First-principles data

Calculations on a Ga atom (bonded to 4 O; 2.30 Å from the defect) at an O vacancy (charge +2; the missing O was bonded to 1 In, 2 Ga and 1 Zn; nearest metals Ga at 2.3 Å, In at 2.4 Å, Ga at 2.5 Å, Ga at 2.8 Å and Zn at 2.9 Å) in amorphous InGaZnO4 with HSE06 on r²SCAN geometries (remark: such values missed their lab check; a learned potential made the glass) yield a quadrupole coupling C_Q of ⁷¹Ga of 39.6 MHz.